DFT results

Calculations on Mn(Si) in sinoite (disilicon dinitride oxide) (charge -2, spin 5/2, about C1 symmetry, nucleus: Mn with 1 O at 1.92 Å and 3 N at 1.99 to 2.02 Å, part of the defect and with the most spin) with hybrid DFT (HSE06) (remark: transition-metal guests' couplings missed their lab check; the orbital term is left out, and may be large) yield a smallest-magnitude principal value of the ⁵⁵Mn hyperfine tensor of -117 MHz, a manganese-55 hyperfine tensor eigenvalue with the second-largest absolute value of -120 MHz, an A(⁵⁵Mn) principal value of largest magnitude of -120 MHz and a core-polarisation part of the ⁵⁵Mn Fermi contact term of -225 MHz.